| compound | system | method | remark | common logarithm of the transition-state theory (TST) rate per bond per second in 1 molar etchant at 80 °C |
|---|---|---|---|---|
| Ga-P bond oxidation in an aqueous medium with H2O2 as the oxidizing agent (GaP represented by a GaCl2(H2O)-PH2 cluster) | 3 additional explicit water molecules, 1 M etchant, stepwise oxidation | LC-ωPBE-D3(BJ)/SMD//B3LYP-D4 | this method missed its lab check; the change with temperature is unreliable; B3LYP-D4 and ωB97M-V disagree, so the saddle may be misplaced; the metal has fewer neighbors than in many solids, so may react far more easily than its film; the metal may hold too few waters; ωB97M-V's barriers on metals are below measured ones | -7.1 |
| the aqueous cleavage of the Ge-H bond of GeH(GeH3)2-H (a cluster model of germanium) by water (helped by HF) | 3 further explicit waters, etchant at 1 mol/L, direct path with no adduct | ωB97M-V/C-PCM//B3LYP-D4 | this method missed its lab check; the change with temperature is unreliable; ωB97M-V's barriers for Ge and SiGe are far above those from measured etch rates | -13.3 |